DFT results

Calculations on Ca3Mg7Ga4 (C2/m) with r2SCAN yield a CIELAB lightness L* of 83, a CIE a* of 0.00, a CIELAB b* (+ yellow, − blue) of -1 and a CIELAB chroma C* of 1. Calculations on La4SiN2 (Cmcm) with r2SCAN yield a CIELAB lightness L* of 68, a CIE a* of 6, a CIELAB b* (+ yellow, − blue) of -1 and a CIELAB chroma C* of 7. Calculations on MgCu5Au7 (Imm2) with r2SCAN yield a CIELAB lightness L* of 85, a CIE a* of 3, a CIELAB b* (+ yellow, − blue) of 9 and a CIELAB chroma C* of 10. Calculations on Ca4GaSn (C2/c) with r2SCAN yield a CIELAB lightness L* of 77, a CIE a* of -4, a CIELAB b* (+ yellow, − blue) of 4 and a CIELAB chroma C* of 5.